First-principles data

[MS-PBEl] HfZrN2 in P-6m2: D(E) averaged from about 0.2 eV below to about 0.2 eV above EF = 0.261 states/eV per atom